{"formula": "Mo2Rh9Cu", "sg": "P4/mmm", "xc": "r2SCAN", "unscreened plasma energy of free electrons [eV]": 5.21, "least unscreened plasma energy over polarisations [eV]": 4.24, "lowest plasmon [eV]": 9.60, "plasmonic quality −ε1/ε2 at 633 nm": 0.46, "sunlight absorbed by an opaque piece [%]": 26, "daylight through a 10 nm film [%]": 7}
{"formula": "Rh3Zn2Ge", "sg": "Cmmm", "xc": "r2SCAN", "unscreened plasma energy of free electrons [eV]": 4.84, "least unscreened plasma energy over polarisations [eV]": 4.70, "lowest plasmon [eV]": 19.12, "sunlight absorbed by an opaque piece [%]": 46, "daylight through a 10 nm film [%]": 24, "width of hyperbolic range [eV]": 0.00}
{"formula": "Ca2LaAg3", "sg": "Cmmm", "xc": "r2SCAN", "unscreened plasma energy of free electrons [eV]": 4.43, "least unscreened plasma energy over polarisations [eV]": 3.74, "lowest plasmon [eV]": 10.31, "plasmonic quality −ε1/ε2 at 633 nm": 0.60, "sunlight absorbed by an opaque piece [%]": 35, "daylight through a 10 nm film [%]": 45}
{"formula": "Pt3Ag7", "sg": "Amm2", "xc": "r2SCAN", "unscreened plasma energy of free electrons [eV]": 5.03, "least unscreened plasma energy over polarisations [eV]": 4.63, "plasmonic quality −ε1/ε2 at 633 nm": 0.46, "sunlight absorbed by an opaque piece [%]": 33, "daylight through a 10 nm film [%]": 27, "width of hyperbolic range [eV]": 0.00}